First-principles data

## ZnTe (zinc telluride) [#136]
r2SCAN+rVV10 results
calculated density: 5.42 g/cm³
energy above the lowest-energy combination of other phases: 67 meV/atom
crystal binding energy relative to isolated atoms: 2.56 eV atom⁻¹
measured: ZnTe (F-43m): cohesive energy 2.31 eV per atom (Born-Haber cycle); ZnTe (cubic, F-43m): density 5.72 g/cm³ (298 K)

## Cr3Mo3N5 [Cm]
DFT (r2SCAN) results
maximum local magnetic moment: 2.31 μB
J_s: 0.00 T
absolute value of the spin polarization at E_F: 0.00 %
magnetic energy difference ΔE = E_other − E_FM (lowest-energy other order): -187.3 meV per magnetic atom

## Cu1 Ga1 Mn2 [#123]
DFT (r2SCAN) results
calculated density: 7.34 g/cm³
crystal binding energy relative to isolated atoms: 3.44 eV atom⁻¹
Fermi-level density of states: 0.279 per eV per atom

## Ba1 K1 Mo1 Nb1 O6 [#70]
DFT (r2SCAN) results
net spin moment: 0.00 μB per atom

## Mn1 Mo1 [#227]
DFT (r2SCAN) results
shear modulus μ: 73 GPa
Young modulus: 186 GPa

## Ge1 Zr2 [#140]
DFT (r2SCAN) results
shear modulus μ: 89 GPa
Young modulus: 217 GPa

## As1 In1 Mn1 [#129]
DFT (r2SCAN) results
mean atomic volume: 23.9 Å³ per atom

## In1 Na1 O4 Sn1(001) surface [#91], another cut of the same face
DFT (r2SCAN) results
remark: may be polar
surface energy: 1.22 J m-2